Q: What does r2SCAN give for FeRhCu2 (I-4m2)?
A: The number of electrons in occupied 3d states per Fe atom is 6.5, the centroid of the occupied Fe 3d PDOS (E$_F$ = 0) is -3.55 eV, the number of electrons in occupied 4d states per Rh atom is 8.6, the centroid of the occupied Rh 4d PDOS (E$_F$ = 0) is -2.71 eV, the number of electrons in occupied 3d states per Cu atom is 9.7 and the centroid of the occupied Cu 3d PDOS (E$_F$ = 0) is -3.07 eV.

Task: estimate the r2SCAN result for K$_2$BrClF$_8$ (Immm).
Answer: Br quadrupolar coupling constant C$_Q$ (absolute value) 1173 MHz, highest nuclear quadrupole resonance frequency of bromine 587 MHz, electric field gradient V$_{zz}$ at Cl -77.3 ×10²¹ V/m², asymmetry parameter of the electric field gradient at Cl 0.00, Cl quadrupolar coupling constant C$_Q$ (absolute value) 153 MHz and highest nuclear quadrupole resonance frequency of chlorine 76.4 MHz

Q: What does r2SCAN give for the strontium scandium fluoride SrSc$_2$F$_8$ (C2/m)?
A: The stiffness coefficient c$_{11}$ is 221 GPa, the stiffness coefficient c$_{12}$ is 61.9 GPa, the stiffness coefficient c$_{13}$ is 67.0 GPa, the stiffness coefficient c$_{22}$ is 214 GPa, the stiffness coefficient c$_{23}$ is 71.8 GPa and the stiffness coefficient c$_{33}$ is 183 GPa.

Task: estimate the r2SCAN result for the yttrium gold germanide Y$_3$Au$_4$Ge$_2$ (C2/m).
Answer: number of electrons in occupied 4p states per Ge atom 3.4 and centroid of the occupied Ge 4p PDOS (E$_F$ = 0) -2.95 eV

Q: What does r²SCAN+rVV10 give for Cs2GdYS4 (P-3m1)?
A: The separation of the two highest valence bands in the VBM spin channel is 0.00 eV.

Task: estimate the r2SCAN result for the Ga-Sn compound Ga$_5$Sn$_4$ (I4/mmm).
Answer: real part of the dielectric function at 633 nm -47 and imaginary part of the dielectric function at 633 nm 27

Q: What does r2SCAN give for rhombohedral Rb2PbPuO6 (R-3m, No. 166)?
A: The average QTAIM atomic volume of Rb is 22.7 Å3, the average QTAIM atomic volume of Pb is 16.9 Å3, the average QTAIM atomic volume of Pu is 13.0 Å3 and the average QTAIM atomic volume of O is 14.5 Å3.

Task: estimate the r2SCAN result for the bismuth ruthenium oxide BiRuO$_4$ (Pc).
Answer: shortest Ru–O distance 1.87 angstrom and shortest Bi–O distance 2.22 angstrom

Q: What does r²SCAN+rVV10 shifted to the HSE06 gap give for the potassium thallium sulfide KTlS (P2$_1$/m)?
A: The n$_∞$ is 2.39, the clamped-ion dielectric permittivity ε(∞) is 5.70, the n at 589 nm is 2.65, the static electronic birefringence is 0.048, the optical birefringence at 589 nm is 0.195 and the absorption threshold for vertical transitions at α = 1 μm⁻¹ is 2.46 eV.

Task: estimate the r2SCAN result for the W-Rh-Ir compound W$_2$RhIr (Pmm2).
Answer: L* value 77, CIELAB a* -1, CIELAB b* (+ yellow, − blue) -4 and chroma C* 4

Q: What does r²SCAN+rVV10 give for MnI$_2$Br$_5$ (I4)?
A: The shortest Mn–Br distance is 2.40 angstrom and the shortest I–Br distance is 2.69 angstrom.

Q: What does r2SCAN give for U4RhGa12 (Im-3m)?
A: The max. atomic-sphere spin moment m$_s$ is 2.30 Bohr magnetons and the relative energy of the lowest-lying non-altermagnetic spin structure (lowest altermagnet taken as zero) is -22 meV per magnetic atom.

Task: estimate the r2SCAN result for the Nb-W-Pt compound NbWPt$_6$ (P$\bar{6}$m2).
Answer: B$_0$ 287 GPa

Task: estimate the r²SCAN+rVV10 result for Fr$_3$SbH$_2$ (P$\bar{1}$).
Answer: average QTAIM atomic volume of Fr 47.0 Å3, average QTAIM atomic volume of Sb 58.2 Å3 and average QTAIM atomic volume of H 16.0 Å3

Task: estimate the r2SCAN result for the Zr-Au-Bi compound Zr$_5$AuBi$_3$ (P6$_3$/mcm).
Answer: unscreened free-carrier plasma energy ħω_p 2.71 eV, lowest bare plasma energy over all polarisations 2.14 eV, energy of the lowest-lying plasmon 16.16 eV, fraction of incident sunlight absorbed by an opaque specimen 46 %, T$_{vis}$ of a 10 nm film 28 % and hyperbolic spectral bandwidth Δ(ħω) 0.00 eV

Q: What does r2SCAN give for Ga$_2$GeS$_4$ (Cccm)?
A: The E above hull is 135 meV atom⁻¹, the cohesive energy is 3.59 eV/atom and the mass density is 3.83 g/cc.

Q: What does r2SCAN give for CaMgZn (Pbcm)?
A: The maximum ρλ over the transport axes is 22.8 ×10⁻¹⁶ Ω m².

Task: estimate the r2SCAN result for monoclinic Ag2PtCl2F4 (C2/m, No. 12).
Answer: E above hull 22 meV atom⁻¹, cohesive energy 3.12 eV/atom, mass density 6.45 g/cc and ΔE$_f$ with SOC -1.182 eV/atom

Task: estimate the r2SCAN result for Zn$_5$SeS$_4$ (I$\bar{4}$m2).
Answer: electric field gradient V$_{zz}$ at Se 4.58 ×10²¹ V/m² and asymmetry parameter of the electric field gradient at Se 0.00

Q: What does r2SCAN give for HfSb (P213)?
A: The B$_0$ is 117 GPa.

Task: estimate the r2SCAN result for the Ni-Ru-Ir compound Ni$_3$Ru$_2$Ir$_4$ (C2/m).
Answer: net magnetization 0.00 μ_B/atom

Task: estimate the r2SCAN result for xenotime-type LuPO$_4$.
Answer: mean net atomic charge of Lu from Bader analysis 2.31 e, mean net atomic charge of P from Bader analysis 3.89 e and mean net atomic charge of O from Bader analysis -1.55 e

Q: What does r2SCAN give for Ca$_3$Co(CN)$_3$ (P6$_3$/m)?
A: The energy separation between the two highest valence bands is 0.00 eV.

Q: What does r2SCAN give for the manganese titanium telluride MnTi$_3$Te$_6$ (R$\bar{3}$)?
A: The average volume per atom is 26.3 Å³ per atom.